## AlB2-type zirconium diboride, point defect Sb_Zr, 12.5% Sb
r2SCAN results
unit-cell parameter a: 3.159 Å
unit-cell parameter c: 3.645 Å
mean distance between the dopant and its 12 nearest neighbours: 2.632 Å
relative change in mean atomic volume: 2.082 %

## Mg7In [Fm-3m]
r2SCAN results
unit-cell parameter a: 8.970 Å

## Fe3CoPd2Ni6 [Pm], point defect Mn_Fe (next to 9 Ni and 3 Pd), 1 in 6
r2SCAN results
unit-cell parameter a: 5.131 Å
b: 3.578 Å
unit-cell parameter c: 8.062 Å
mean distance between the dopant and its 12 nearest neighbours: 2.575 Å
relative change in mean atomic volume: 0.469 %

## Pb4SSe3 [Imm2]
PBEsol results
unit-cell parameter a: 6.055 Å
b: 12.11 Å
unit-cell parameter c: 6.061 Å

## Ca2Bi2Se5 [P-3m1], point defect Mg_Bi, 1 in 8
r2SCAN+D3(BJ) results
unit-cell parameter a: 4.134 Å
unit-cell parameter c: 16.42 Å
mean distance between the dopant and its 6 nearest neighbours: 2.819 Å
relative change in mean atomic volume: -2.363 %

## Mn14FeCo [P4/mmm]
r2SCAN results
remark: doubtful: the cell may not be fully relaxed
unit-cell parameter a: 5.455 Å
unit-cell parameter c: 7.141 Å

## TiSnSe2Te2 [P2/m]
r2SCAN+D3(BJ) results
unit-cell parameter a: 6.408 Å
b: 3.733 Å
unit-cell parameter c: 6.905 Å

## Co3Pt5 [P4/mmm], Pd substituting for Pt (site 3 of 3), 5% Pd
r2SCAN results
unit-cell parameter a: 2.700 Å
unit-cell parameter c: 15.20 Å
mean distance between the dopant and its 12 nearest neighbours: 2.732 Å
relative change in mean atomic volume: -0.047 %

## L10 CoPt [P4/mmm], Mn substituting for Pt, 1 in 16
r2SCAN results
unit-cell parameter a: 2.670 Å
unit-cell parameter c: 3.734 Å
mean distance between the dopant and its 12 nearest neighbours: 2.644 Å
relative change in mean atomic volume: -0.270 %

## HfFe4Al [F-43m]
r2SCAN results
unit-cell parameter a: 6.843 Å

## MoNiCu2 [P4mm], point defect Pt_Ni, 1 in 8
r2SCAN results
unit-cell parameter a: 2.606 Å
unit-cell parameter c: 7.294 Å
mean distance between the dopant and its 12 nearest neighbours: 2.625 Å
relative change in mean atomic volume: 1.435 %

## MgSn2HgSe4 [P2/m]
r2SCAN results
unit-cell parameter a: 7.090 Å
b: 4.105 Å
unit-cell parameter c: 7.266 Å

## titanium monotelluride (TiTe) [I4_1md]
r2SCAN results
unit-cell parameter a: 3.651 Å
unit-cell parameter c: 12.73 Å

## Ta3V2C5 [R-3m]
r2SCAN results
unit-cell parameter a: 3.087 Å
unit-cell parameter c: 37.36 Å

## NbCrTe5 [P21/m]
PBEsol results
unit-cell parameter a: 9.799 Å
b: 3.702 Å
unit-cell parameter c: 11.17 Å
ρ: 7.116 g/cm3
mean nearest-neighbor separation: 2.735 Å
conventional unit-cell parameter β: 115.6 deg

## TiMo6Al [Pm-3], Ge substituting for Al, 1 in 4
r2SCAN results
unit-cell parameter a: 4.988 Å
mean distance between the dopant and its 12 nearest neighbours: 2.784 Å
relative change in mean atomic volume: -0.061 %